[ωB97M-V//r2SCAN+rVV10] non-crystalline HfO2 with 6.7 F atoms per square nanometre, ligand transfer F* + Hhfac → hfac* + HF, which hands hfac to a top Hf atom (originally bonded to 5 F and 1 O), 1.19 nm² surface cell (remark: not checked against measurements; one patch of a glass that a learned potential made; the surface is metastable, as it has a lower form): pre-reaction adsorption energy, negative for a bound state = -1.46 eV, overall reaction energy, separated reactants to separated products = -0.54 eV, ΔE_rxn (separated reactants → adsorbed products, before desorption) = -0.47 eV, desorption energy of the product molecule = -0.07 eV, reaction energy from the separated reactants to the separated products, in the surface's lowest form found = -0.67 eV